[r2SCAN] RuCu2Zn5 (I4/mmm, #139): ρλ along the worst axis = 20.4 ×10⁻¹⁶ Ω m²
[r2SCAN] La5Ir2 (C2/c, #15): logarithmic volume derivative of the magnetic moment = 2.70, hydrostatic bulk modulus = 45.2 GPa